Simulation summary

| Compound | Theory | Remark | Result |
|---|---|---|---|
| Y2BiO2(101) (I4/mmm)/BaSi2O5(100) (Pnma) interface | r²SCAN+rVV10 | this method failed a lab check: work of separation | W_sep 0.72 J m-2 |
| β-Al1.25In0.25Ga0.5O3/β-AlIn0.25Ga0.75O3 on β-AlIn0.25Ga0.75O3(−201) | a dielectric-dependent hybrid with spin–orbit coupling | this method failed a lab check: barrier for holes | ΔEv (β-Al1.25In0.25Ga0.5O3 relative to β-AlIn0.25Ga0.75O3) -0.080 eV |
| P42/nmc Zn3P2(100) on R-3 CaSnO3(10-14) | r²SCAN+rVV10 | - | W_sep 1.42 J m-2; shortest nearest-neighbor distance across the interface 1.88 Å; interface dipole 0.63 eV |
| β-Ga1.5Al0.5O3/β-AlGaO3, (001) orientation, at the in-plane lattice constant of β-AlGaO3 | a dielectric-dependent hybrid with spin–orbit coupling | - | ΔEc (β-AlGaO3 relative to β-Ga1.5Al0.5O3) 0.532 eV; computed energy gap of β-Ga1.5Al0.5O3 5.659 eV; computed energy gap of β-AlGaO3 6.349 eV |
| Pnma Zr3N4(100) on Pmn21 Cu2HgSiSe4(110) | r²SCAN+rVV10 with HSE06 band edges | - | ΔEv (Zr3N4 relative to Cu2HgSiSe4) -0.39 eV; ΔEc (Zr3N4 relative to Cu2HgSiSe4) 0.53 eV |
| Ru2P on InAlP2(110) | r²SCAN with HSE06 band edges | this method failed its lab check | Schottky barrier Φn 0.77 eV; Schottky barrier Φp 1.46 eV |
| MnS(100) (Fm-3m)/LaN(100) (Fm-3m) interface | r²SCAN+rVV10 | - | W_sep 1.37 J m-2; shortest nearest-neighbor distance across the interface 2.32 Å; interface dipole 2.28 eV |
| ZrAs on Ge(111) | r²SCAN with HSE06 band edges | this method failed its lab check | Schottky barrier Φn -0.06 eV; Schottky barrier Φp 0.71 eV |
| Ni3Se2(10-11) (R32)/ZnAl2O4(100) (Fd-3m) contact | r²SCAN+rVV10 with HSE06 band edges | this method failed a lab check: a barrier's change between two metals on one substrate | Schottky barrier Φn 2.48 eV; Schottky barrier Φp 3.56 eV |
| Pnma Sb2Se3(100) on I-42d MgGeP2(001) | r²SCAN+rVV10 with HSE06 band edges | - | ΔEv (Sb2Se3 relative to MgGeP2) 0.38 eV; ΔEc (Sb2Se3 relative to MgGeP2) -0.36 eV |
| VNi3(001) (I4/mmm)/RuSb2(101) (Pnnm) contact | r²SCAN+rVV10 with HSE06 band edges | this method failed a lab check: a barrier's change between two metals on one substrate | Schottky barrier Φn 0.13 eV; Schottky barrier Φp 0.39 eV |
| GdSi2/ZnO(0001) stack | r²SCAN with HSE06 band edges | this method failed its lab check; 4f levels left out | Schottky barrier Φn -0.98 eV; Schottky barrier Φp 3.48 eV |
| Pt3Al/amorphous SiO2 stack | r²SCAN | a learned potential made the glass | eWF 4.844 eV; work function of the separated electrode 5.129 eV; W_sep (unrelaxed) 0.465 J m-2 |
| crystalline HfTaN2/amorphous HfO2 stack, with 4.5 O/nm² at the interface | r²SCAN with HSE06 band edges | a learned potential made the glass; doubtful | Schottky barrier Φp 3.626 eV |
| CuZn(110)/β-silicon nitride-structured Si3N4(10−10) | r²SCAN+rVV10 | - | interface spacing 1.97 Å |
| Ca2ZnN2(001) (I4/mmm)/MgGeP2(001) (I-42d) interface | r²SCAN+rVV10 | - | W_sep 1.28 J m-2; shortest nearest-neighbor distance across the interface 1.71 Å; interface dipole -2.98 eV |